Simulation summary

Calculations on a pair made of an oxygen vacancy and a substitutional lanthanum impurity at the aluminum site in alpha-Al₂O₃ (charge -1, spin 1/2, about C1 symmetry, nucleus: La with 9 O at 2.21 to 3.03 Å, part of the defect and with the most spin) with r2SCAN on HSE06 geometries (remark: hardly checked against measurements for such a metal; the orbital term is left out, and may be large; the isotropic part lacks core polarization) yield an A_iso(¹³⁹La) of 118 MHz and a lanthanum-139 axial hyperfine parameter b (with A∥ = a + 2b) of 26.0 MHz. Calculations on a pair made of a substitutional zirconium impurity at the lanthanum site and a substitutional silicon impurity at the lanthanum site in hexagonal La₂O₃ (P3̄m1) (charge +1, spin 1/2, about Cs symmetry, nucleus: La with 7 O at 2.37 to 2.65 Å, 3.6 Å from the atom with the most spin, mean of 2 alike) with r2SCAN on HSE06 geometries (remark: hardly checked against measurements for such a metal; this charge is never the stable one; the isotropic part lacks core polarization) yield an A_iso(¹³⁹La) of 1.55 MHz and a lanthanum-139 axial hyperfine parameter b (with A∥ = a + 2b) of 4.32 MHz. With PBEsol on HSE06 geometries, we obtain for La on Hf's site next to a vacancy of O in HfSiO4 (I41/amd) (charge +2, spin 1/2, about C1 symmetry, nucleus: La with 7 O at 2.28 to 2.44 Å, part of the defect, 4.83 Å from the atom with the most spin) (remark: the defect's images may have set the spin's place; the isotropic part lacks core polarization) an A_iso(¹³⁹La) of 8.39 MHz and a lanthanum-139 axial hyperfine parameter b (with A∥ = a + 2b) of 15.7 MHz. With PBEsol on HSE06 geometries, we obtain for a pair made of a substitutional yttrium impurity at the hafnium site and a substitutional lanthanum impurity at the hafnium site in ferroelectric orthorhombic HfO₂ (charge -1, spin 1/2, about C1 symmetry, nucleus: La with 8 O at 2.29 to 3.08 Å, part of the defect, 2.29 Å from the atom with the most spin) (remark: this charge is never the stable one; the electron may be partly the host's own; the isotropic part lacks core polarization) an A_iso(¹³⁹La) of 97.6 MHz and a lanthanum-139 axial hyperfine parameter b (with A∥ = a + 2b) of 58.4 MHz.